compound & space group & system & theory & remark & result \\
\hline
IrNi$_{3}$Si$_{4}$ & Pm, No. 6 & - & PBE & - & density of states within about 0.2 eV of the Fermi level 0.272 states/eV per atom \\
HfNbTi$_{2}$Si$_{4}$ & Pmmm, No. 47 & at 5 GPa & RPBE & - & density of states within about 0.2 eV of the Fermi level 0.549 states/eV per atom \\
TiW & Cmmm & - & revPBE & - & density of states within about 0.2 eV of the Fermi level 1.401 states/eV per atom; mean Fermi velocity 3.958 10⁵ m/s \\
Ca$_{2}$LaTaN$_{4}$ & I$\bar{4}$m2, No. 119 & - & WC & doubtful & density of states within about 0.2 eV of the Fermi level 0.048 states/eV per atom \\
AcH$_{2}$ & Fm$\bar{3}$m, No. 225 & - & WC & - & density of states within about 0.2 eV of the Fermi level 0.308 states/eV per atom; mean Fermi velocity 5.589 10⁵ m/s \\
Li$_{2}$SrGa$_{2}$ & I4/mmm, No. 139 & +3% equibiaxial strain in (001), other strain components zero & LDA & - & density of states within about 0.2 eV of the Fermi level 0.324 states/eV per atom \\
Nb$_{2}$InC MAX phase & P6$_{3}$/mmc, No. 194 & (11$\bar{2}$0) in-plane biaxial strain of +0.75% & WC & - & density of states within about 0.2 eV of the Fermi level 0.463 states/eV per atom \\
RuCoNi3Al5 & Amm2 & +3% uniaxial strain along [010] & r2SCAN+rVV10 & - & density of states within about 0.2 eV of the Fermi level 0.350 states/eV per atom; spin polarisation near the Fermi level -10.88 %; largest spin moment on one atom 1.126 μB \\
YPtIn & P-62m & - & LAK & - & density of states within about 0.2 eV of the Fermi level 0.637 states/eV per atom \\
ordered HgS₀.₂₅Se₀.₂₅Te₀.₅ & Pmm2 & - & PBEsol & doubtful & density of states within about 0.2 eV of the Fermi level 0.468 states/eV per atom \\
Pt2Ni3Ge2Si3 & P3m1 & at 3 GPa & PBEsol & - & density of states within about 0.2 eV of the Fermi level 0.447 states/eV per atom \\
TiIrO$_{4}$ & I$\bar{4}$m2, No. 119 & uniaxial strain ∥ [110]: +2%, transverse dimensions constant & LDA & - & density of states within about 0.2 eV of the Fermi level 0.655 states/eV per atom \\